Computed values

Within DFT-r2SCAN, TiPtPd2 (space group Cmcm) is found to have a D(E) averaged from about 0.2 eV below to about 0.2 eV above EF of 0.321 states/eV per atom.
Within rMS-RPBEl, tetragonal YIrPO (space group P4/nmm, No. 129) is found to have a D(E) averaged from about 0.2 eV below to about 0.2 eV above EF of 0.230 states/eV per atom.
Within DFT (LDA), orthorhombic LaRhPt (space group Imma, No. 74) is found to have a D(E) averaged from about 0.2 eV below to about 0.2 eV above EF of 0.687 states/eV per atom.
RbMoTeO6 (space group P312) (-0.5% uniaxial strain along [0001]) was studied in WC, where its D(E) averaged from about 0.2 eV below to about 0.2 eV above EF equals 0.208 states/eV per atom.